Computed values

Q: What does r2SCAN+rVV10 give for the reaction Ti-O + NH3 → Ti-NH2 + H-O of one molecule with one Ti-O bond in TiSi<sub>2</sub>O<sub>6</sub> in non-crystalline form (at one 1.82 Å bond picked for a low transition state, with the attacked Ti bonded to 6 O, and the leaving O to 1 Si and 1 Ti at an angle of 140° to the bond, with the molecule beside it, before it reacts) (remark: a learned potential made the glass; other bonds change too)?
A: The distance from the attacked Ti to the leaving O is 1.84 Å, the distance from the attacked Ti to the molecule's N is 3.39 Å, the distance from the molecule's N to the transferred H is 1.02 Å and the distance from the leaving O to the transferred H is 2.17 Å.

Q: What does ωB97X-D3(BJ) give for the exit-channel complex of the gas-phase Hf(CH<sub>3</sub>O)<sub>4</sub> + OH → Hf(CH<sub>3</sub>O)<sub>3</sub>(HCHO) + H<sub>2</sub>O abstraction (doublet spin state)?
A: The C-H distance (bond that the reaction breaks) is 2.17 Å, the C-H Mayer bond order (bond that the reaction breaks) is 0.14, the O-H distance (bond that the reaction forms) is 0.98 Å and the O-H Mayer bond order (bond that the reaction forms) is 0.91.

Task: estimate the transition-state theory on HSE06-D3(BJ)//r2SCAN+rVV10 result for the reaction SiH2Br2(g) → SiH2Br* + Br* (dissociative adsorption) at neighbouring atoms of two dimers in one row (bare Si and bare Si) on otherwise H-covered Si(001)-2×1 (2.36 nm² cell) (remark: r2SCAN+rVV10 missed its lab check on barriers; a barrierless path may exist).
Answer: log10 of the rate of crossing the barrier in s⁻¹ (from the gas at 1 Torr, per free site, 800 °C) 3.9 and log10 of the rate of crossing the barrier in s⁻¹ (from the gas at 1 Torr, per free site, 1000 °C) 3.5

Task: estimate the DFT-HSE06 result for B on C's site with added H near the interface of SiO2 on 4H-SiC(11-20) (2.2 Å into the 4H-SiC from interface 1) (remark: one site in one model; includes a wider rearrangement of the stack; not checked against measurements).
Answer: binding energy (positive if bound) relative to a free H atom (charge +1 before and after) 2.18 eV and binding energy (positive if bound) relative to a free H atom (charge 0 before and after) 3.14 eV

Q: What does rev-vdW-DF2 give for the reaction RhCp(CO)2* → RhCp(CO)* + CO* on Rh(211) (remark: the path may not begin at the reactant's pose; it probably has a faster way to split)?
A: The magnitude of the transition state's imaginary frequency (rigid slab) is 144 cm-1 and the net Bader charge on the adsorbate in the transition state is -0.47 e.

Q: What does r2SCAN+rVV10 give for a shorted capacitor of wurtzite Al0.67Sc0.33N (0001) between Mo(110) electrodes (8 cation planes thick, ordered alloy with zigzag chains of the rarer cation, bcc Mo strained to fit the film, abrupt single-domain model, with Nb in place of the metal of the electrode's first plane at its top interface, polarized away from the top interface) (remark: the same calculation in HSE06 missed its lab check)?
A: The electron barrier (interface that the polarization points away from) is 0.68 eV, the electron barrier (interface that the polarization points toward) is 1.46 eV, the hole barrier (interface that the polarization points away from) is 2.68 eV and the hole barrier (interface that the polarization points toward) is 1.90 eV.

Task: estimate the r2SCAN+rVV10 result for a Pbcn ZrO<sub>2</sub> (111) slab in vacuum (5 cation layers) (HF adsorbed on both surfaces at 1 per 48 Å² each, indexed to lattice parameters 5.0, 5.6 and 5.2 Å) (remark: not checked against measurements; the Pbcn crystal isn't quite a minimum; it may have no barrier to the lower form; sensitive to the arrangement of H; only metastable).
Answer: mean bond length of OH bound to 2 cations (at the face with the lower vacuum level) 2.24 Å and mean Bader charge of OH bound to 2 cations (at the face with the lower vacuum level) -0.68 e

Q: What does PBEsol at r2SCAN's lattice give for Mg on In's site next to P on In's site in zinc-blende InP (space group F-43m) (charge +1, Cs symmetry, local vibrational mode: the highest of 12 found about its light atoms) (remark: further local modes may be missing)?
A: The harmonic wavenumber (64-site cell, one k-point) is 392 cm-1.

Q: What does r2SCAN on r2SCAN+rVV10 geometries give for a surface Hf atom (bonded to 5 O and N, and to N of the adsorbate; 1.1 Å below the adsorbate-free surface's top heavy atom) beside intact adsorbed Hf(NMe2)4 on monoclinic HfO<sub>2</sub>(001) after amination, with bridge-bonded NH<sub>2</sub> at 3.8 nm⁻² and bridge-bonded OH at 3.8 nm⁻² (areal coverage of 0.95 per square nanometer) (remark: the surface is metastable, as it has a lower form; at best metastable, as a reacted form is lower; less sure, as electrons probably drifted into a level that the hole pulls down)?
A: The Bader charge of Hf (with the core hole, counting its charge) is 2.70 e.

Task: estimate the HSE06-D3(BJ)//r2SCAN+rVV10 result for the reaction O-Zr(NEtMe)3* + H2 → O-ZrH(NEtMe)2* + HNEtMe (co-reactant's ligand exchange; following O-H* + Zr(NEtMe)4 → O-Zr(NEtMe)3* + HNEtMe; the grafted Zr is bonded to one O and one OH of the surface) on α-cristobalite SiO2(101) with 4.9 single silanols per nm² (1.63 nm² cell) (remark: not checked against measurements).
Answer: adsorption energy before reaction (negative if bound) -0.11 eV, reaction energy (from the separated reactants to the separated products) 1.19 eV, reaction energy (from the separated reactants to the separated products, at the best site found) 0.82 eV, reaction energy (from the separated reactants to the adsorbed products, before desorption) 0.23 eV and desorption energy of the gaseous product 0.96 eV

Q: What does PBE0-D3(BJ)//ωB97X-D3(BJ) give for the gas-phase dissociative ionization e⁻ + YH(tBu)2 → Y(tBu)2⁺ (rearranged) + H + 2 e⁻ (remark: not checked against measurements)?
A: The thermochemical threshold energy at 0 K is 7.76 eV.

Q: What does r2SCAN on r2SCAN+rVV10 geometries give for an N atom (in F2N; bonded to 2 F, and to As of the surface) of reacted NF3 (split into F2N (on As) and F (on Ga and In)) on bare In0.5Ga0.5As(110) (coverage 0.69 per nm²) (remark: the alloy is an ordered stand-in; other products may be lower)?
A: The Bader charge of N (ground state) is 0.18 e.

Q: What does PBEsol on HSE06 geometries give for Ga-site Fe neighboring Ga-site Be (FeGa–BeGa) in wurtzite GaN (space group P6<sub>3</sub>mc) (charge -1, spin 5/2, about C1 symmetry, nucleus: N with 3 Ga at 1.94 to 1.95 Å and 1 Fe at 1.98 Å, 1.98 Å from the atom with the most spin)?
A: The isotropic ¹⁴N hyperfine coupling a is 4.60 MHz, the axial ¹⁴N hyperfine coupling b (A∥ = a + 2b) is 0.94 MHz, the quadrupole coupling eQVzz/h of ¹⁴N is -0.77 MHz and the net spin on the atom (in its Voronoi cell) is 0.195 electrons.

Task: estimate the RPBE + harmonic transition-state theory on rescaled rev-vdW-DF2 geometries and vibrations result for diffusion of P toward the bulk at the Si/Ti-terminated Ti<sub>5</sub>Si<sub>3</sub>(0001) surface (P areal density 2.1 nm⁻², initial state: most stable surface site, final state: most stable subsurface site no deeper than 2.15 Å) (remark: not checked against measurements).
Answer: log10 of the rate constant in s⁻¹ (200 °C) -11.5, log10 of the rate constant in s⁻¹ (300 °C) -7.3 and log10 of the rate constant in s⁻¹ (400 °C) -4.4

Q: What does DFT-r2SCAN give for an O atom (neighbours Ga at 1.89 Å (which has 5 O), Zn at 1.91 Å (4 O), Ga at 1.92 Å (5 O); 3.2 Å from the defect) at interstitial H (charge -1; as H on metal; nearest metals Ga at 1.6 Å, Zn at 1.8 Å, Ga at 3.0 Å, Ga at 3.1 Å and Ga at 3.2 Å) in amorphous Ga-Zn oxide (Ga:Zn = 2:1) (remark: such values missed their lab check; a learned potential made the glass; usually not the lowest form at this charge; includes a lasting rearrangement of the glass)?
A: The quadrupole coupling C_Q of ¹⁷O is 4.50 MHz and the field-gradient asymmetry η is 0.23.

Q: What does rev-vdW-DF2 give for a single Pd adatom on monolayer WSe2 (remark: the same calculation in r2SCAN+rVV10 missed its lab check on barriers)?
A: The hopping diffusion barrier in the easiest direction is 0.295 eV.

Q: What does DFT-r2SCAN give for Mo<sub>2</sub>C (space group Pbcn) (ζ-Fe<sub>2</sub>N structure type, a < c < b setting, uniaxial tensile stress along [010] with all other stress components relaxed to zero)?
A: The transverse strain (along [100], at 1% tensile strain) is -0.4 %, the transverse strain (along [100], at 2.5% tensile strain) is -0.9 %, the transverse strain (along [100], at 5% tensile strain) is -1.8 %, the transverse strain (along [100], at 7.5% tensile strain) is -2.5 % and the transverse strain (along [100], at 10% tensile strain) is -3.2 %.

Task: estimate the r2SCAN+rVV10 result for antipolar orthorhombic ZrO<sub>2</sub> (Pbca) with 6.25% of the cations replaced by La and 3.12% of the anions by H (relaxed lattice parameters and positions (zero stress), one Zr<sub>30</sub>La<sub>2</sub>O<sub>62</sub>H<sub>2</sub> SQS, no configurational averaging).
Answer: effective coordination number of La 7.0, mean bond length of La 2.370 Å, effective coordination number of Zr 6.8, mean bond length of Zr 2.149 Å, effective coordination number of O 3.4 and mean bond length of O 2.154 Å

Q: What does PBEsol on HSE06 geometries give for Hf-site W neighboring O-site F (WHf–FO) in ordered Hf<sub>0.5</sub>Zr<sub>0.5</sub>O<sub>2</sub> (space group Pc) (polar orthorhombic phase, Hf and Zr in alternate (001) planes, charge -1, spin 1, on the O site with 2 Hf and 1 Zr at a mean 2.11 Å, about C1 symmetry, nucleus: Zr with 7 O at 2.04 to 2.28 Å, 3.39 Å from the atom with the most spin) (remark: not checked against measurements)?
A: The quadrupole coupling eQVzz/h of ⁹¹Zr is 17.2 MHz.

Task: estimate the PBEsol on rescaled r2SCAN geometries result for decohesion at a (0001) layer of cobalt atoms substituting for ruthenium in Ru (space group P6<sub>3</sub>/mmc) (7.9 Co atoms/nm² (1 per 2 primitive surface cells), charge-neutral supercell, cleaved between atomic layers 2.13 Å apart) (remark: the same calculation in r2SCAN missed its lab check; may be of another magnetic state).
Answer: change in the relaxed work of separation per Co atom (its segregation energy from the crystal to the new surface, negative if it embrittles) -0.20 eV and relative change in the relaxed work of separation (from the pure crystal's) -4.2 %

Q: What does LC-ωPBE-D3(BJ)/SMD//B3LYP-D4 give for aqueous Si-N acid hydrolysis of SiF<sub>3</sub>-N(SiH<sub>3</sub>)<sub>2</sub> (SiN cluster model) with H<sub>3</sub>O⁺ (no extra explicit waters, [etchant] = 1 mol/L, by an associative mechanism) (remark: this method missed its lab check; with so few waters the barrier may be far off; ωB97M-V's Si-N barriers are far below those from measured etch rates)?
A: The Gibbs energy barrier at 25 °C (largest rise from the reactants or any minimum reached first) is 98.0 kJ/mol and the log10 of the Eyring rate per bond in s⁻¹ (25 °C, 1 mol/L of etchant) is -4.4.

Task: estimate the RPBE ΔSCF on r2SCAN+rVV10 geometries result for a C atom (in CH3; bonded to 3 H, and to Ir of the surface) of the adsorbed product of the step AlMe2(OiPr) → AlMe(OiPr)* + Me* on bare (111)-oriented iridium surface (areal coverage of 0.98 per square nanometer) (remark: its lab check passed, but had no case like this; the product may have lower forms).
Answer: core-level C 1s binding energy (from the Fermi level, calibrated to one measured line) 282.81 eV

Task: estimate the harmonic transition-state theory on optB88-vdW//rev-vdW-DF2 result for the fragmentation of surface-bound CoH(PF<sub>3</sub>)<sub>4</sub> into surface-bound CoH(PF<sub>3</sub>)<sub>3</sub> and PF<sub>3</sub> on CoSi(100) with Co/Si termination and a pre-existing Si adlayer of 14.1 atoms nm⁻² (1.56 nm² surface supercell) (remark: the same calculation in rev-vdW-DF2 missed its lab check on clean surfaces' barriers; may be too fast, as any rise to the separated fragments isn't counted).
Answer: log10 of the forward rate constant in s⁻¹ (200 °C) -1.1, log10 of the forward rate constant in s⁻¹ (300 °C) 1.1, log10 of the forward rate constant in s⁻¹ (400 °C) 2.7 and log10 of the reaction probability per collision from the gas (300 °C) -9.4

Task: estimate the r2SCAN-D4//rev-vdW-DF2 result for solid Sn(C7H5O2)2(Me)2 (C7H5O2 has SMILES O=c1cccccc1[O-]) (crystalline molecular solid, P21/c symmetry, primitive-cell Z = 4) (remark: the same calculation in rev-vdW-DF2 missed its lab check on differences between like compounds; melting and decomposition are ignored; this method overstates metal-organics' vapor pressures, on average over tenfold).
Answer: log10 of the vapor pressure in Pa (25 °C) -4.5, log10 of the vapor pressure in Pa (125 °C) 1.0, log10 of the vapor pressure in Pa (175 °C) 2.9, log10 of the vapor pressure in Pa (225 °C) 4.3 and sublimation temperature at a vapor pressure of 1 Torr 426 K